Calculated properties

When trigonal titanium sulfide (TiS₂) in P3̄m1 is calculated with GFN1-xTB (tight binding) (remark: doubtful: it relaxed to a cell whose proportions differ from the given one's by over 8%), the DOS within ~0.4 eV of E_F is 1.725 states/eV per atom.
We ran HSE06 on tetragonal intermetallic PtPd₉Zn₂ in P4/mmm and found that its DOS within ~0.4 eV of E_F is 0.767 states/eV per atom.
When orthorhombic hafnium vanadium oxide (HfVO₄) in Pmc2₁ is calculated with PBEsol, the DOS within ~0.4 eV of E_F is 0.222 states/eV per atom, the spin polarization near the Fermi level is 80.89 % and the largest single-site spin moment (m_max) is 0.989 Bohr magnetons.
When monoclinic Y₅AgSe₃S in Cm is calculated with PBEsol, the DOS within ~0.4 eV of E_F is 0.497 states/eV per atom and the formation energy referenced to the C2/m phases of Y₅AgSe₄ and Y₅AgS₄ is 2.813 meV atom⁻¹.
We ran PBEsol on the neutral point defect V_Ca (next to 6 Ag and 12 Zn) in orthorhombic intermetallic Ca₂Ag₅Zn₅ in Pmmm (supercell size: 24 atoms) and found that its DOS within ~0.4 eV of E_F is 0.422 states/eV per atom.
When the point defect Cu_Ir (next to 12 Ir) in hexagonal intermetallic RuIr₃ in P6̄m2 (sublattice concentration 1/27) is calculated with PBEsol, the DOS within ~0.4 eV of E_F is 1.007 states/eV per atom.
We ran HSE06 on the neutral point defect Hf_Ti (site 2 of 2) in triclinic hafnium titanium nitride (HfTi₂N₃) in P1̄ (supercell size: 24 atoms) and found that its DOS within ~0.4 eV of E_F is 0.324 states/eV per atom.
We ran r2SCAN+SOC on the point defect Lu_Sc in hexagonal intermetallic ScTi₃ in P6₃/mmc (sublattice concentration 1/6) and found that its DOS within ~0.4 eV of E_F is 1.140 states/eV per atom.
When KU2Se6 in Immm is calculated with r2SCAN, the DOS within ~0.4 eV of E_F is 0.399 states/eV per atom, the spin polarization near the Fermi level is 77.00 % and the largest single-site spin moment (m_max) is 2.020 Bohr magnetons.
We ran rMS-RPBEl on Pd substituting for Ru in NdRu4Sb12 in Im-3 (12.5% Pd) and found that its DOS within ~0.4 eV of E_F is 0.364 states/eV per atom, its spin polarization near the Fermi level is 77.26 %, its total magnetic moment per cell is 6.075 Bohr magnetons and its largest single-site spin moment (m_max) is 2.958 Bohr magnetons.
We ran PBEsol on the neutral point defect V_P in orthorhombic LiEuPSe₄ in Ama2 (supercell size: 28 atoms) and found that its DOS within ~0.4 eV of E_F is 1.334 states/eV per atom, its spin polarization near the Fermi level is 98.70 %, its total magnetic moment per cell is 27 Bohr magnetons and its largest single-site spin moment (m_max) is 6.705 Bohr magnetons.
When a neutral Mg-on-Sc antisite in MgY2Sc in P4mm (32-atom cell) is calculated with HSE06, the DOS within ~0.4 eV of E_F is 1.033 states/eV per atom.
We ran HSE06 on the point defect Ga_In (site 1 of 3) in tetragonal intermetallic CoIn₆ in P4/mmm (sublattice concentration 1/24) and found that its DOS within ~0.4 eV of E_F is 0.493 states/eV per atom.
We ran r2SCAN+rVV10 on the point defect Sb_Mo (site 1 of 3) in trigonal Mo₃SnS₇Te in P3m1 (16.7% Sb doping) and found that its DOS within ~0.4 eV of E_F is 0.127 states/eV per atom.
When the neutral point defect V_Ir in hexagonal barium iridium oxide (Ba₂IrO₆) in P6₃mc (supercell size: 54 atoms) is calculated with PBEsol, the DOS within ~0.4 eV of E_F is 0.526 states/eV per atom.
When the point defect Cs_Rb in tetragonal Rb₂VCl₄Br₂ in I4/mmm (sublattice concentration 1/8) is calculated with r2SCAN (remark: doubtful: the cells may be in different spin or electronic states, so their differences needn't come from the stated change), the DOS within ~0.4 eV of E_F is 0.157 states/eV per atom and the largest single-site spin moment (m_max) is 1.005 Bohr magnetons.
When the point defect P_O in cubic lanthanum ruthenium copper oxide (LaRu₄Cu₃O₁₂) in Im3̄ (sublattice concentration 1/24) is calculated with r2SCAN, the DOS within ~0.4 eV of E_F is 0.679 states/eV per atom.
We ran LDA on cubic intermetallic NiAl₇ in Fm3̄m (remark: doubtful) and found that its DOS within ~0.4 eV of E_F is 0.461 states/eV per atom.
We ran HISS on the neutral point defect Sr_Ba (next to 4 Ba and 4 Sr) in tetragonal intermetallic Ba₅Sr₄ in I4/mmm (supercell size: 27 atoms) and found that its DOS within ~0.4 eV of E_F is 1.268 states/eV per atom.
We ran r2SCAN+D3(BJ) on the point defect Pd_Sn in NiAs-type SnCu (sublattice concentration 1/16) and found that its DOS within ~0.4 eV of E_F is 0.326 states/eV per atom.
We ran r2SCAN+D3(BJ)-ATM+SOC on a neutral Cu vacancy (site 2 of 4) in Cu9ZnGa2 in P4/mmm (48-atom cell) and found that its DOS within ~0.4 eV of E_F is 0.285 states/eV per atom.
When orthorhombic zirconium aluminum antimonide (Zr₅Al₂Sb) in Fmmm is calculated with optPBE-vdW, the DOS within ~0.4 eV of E_F is 1.153 states/eV per atom.
We ran HSE06 on the point defect Ru_Co (site 1 of 2) in orthorhombic intermetallic Co₂NiCuAl₄ in Pmm2 (sublattice concentration 1/8) and found that its DOS within ~0.4 eV of E_F is 0.211 states/eV per atom.
When MgPt2AlGa in Fmm2 is calculated with BEEF-vdW, the DOS within ~0.4 eV of E_F is 0.380 states/eV per atom.
We ran r2SCAN on a neutral N interstitial in LaScGa6 in P4/mmm (32-atom cell) and found that its DOS within ~0.4 eV of E_F is 0.415 states/eV per atom.
We ran r2SCAN on the point defect Ga_Au in cubic cobalt gold nitride (Co₃AuN) in Pm3̄m (sublattice concentration 1/8) and found that its DOS within ~0.4 eV of E_F is 0.557 states/eV per atom, its spin polarization near the Fermi level is -66.11 %, its total magnetic moment per cell is 38.69 Bohr magnetons and its largest single-site spin moment (m_max) is 1.600 Bohr magnetons.
When cubic intermetallic YAgCuIn in F4̄3m is calculated with LDA, the DOS within ~0.4 eV of E_F is 0.374 states/eV per atom.
We ran BEEF-vdW on the point defect C_N (next to 3 Nb and 3 Zr) in hexagonal hafnium zirconium niobium nitride (HfZrNb₂N₄) in P6̄m2 (sublattice concentration 1/16) and found that its DOS within ~0.4 eV of E_F is 0.385 states/eV per atom.
When monoclinic tin germanide (SnGe₃) in Cm is calculated with MS-B86bl, the DOS within ~0.4 eV of E_F is 0.069 states/eV per atom.
We ran r2SCAN+SOC on a neutral Ga vacancy (next to 4 P) in Ga4NP2Sb in Pmm2 (32-atom cell) and found that its DOS within ~0.4 eV of E_F is 0.163 states/eV per atom.
We ran r2SCAN on the point defect Co_Pt (site 4 of 4) in tetragonal intermetallic ScFe₂Pt₉ in P4/mmm (5.56% Co doping) (remark: not the ground state) and found that its DOS within ~0.4 eV of E_F is 0.611 states/eV per atom, its spin polarization near the Fermi level is -11.86 %, its total magnetic moment per cell is 21.61 Bohr magnetons and its largest single-site spin moment (m_max) is 3.628 Bohr magnetons.
When orthorhombic intermetallic Sc₃CoCu₂ in Cmmm is calculated with MN15-L, the DOS within ~0.4 eV of E_F is 0.621 states/eV per atom, the spin polarization near the Fermi level is 2.68 % and the largest single-site spin moment (m_max) is 1.503 Bohr magnetons.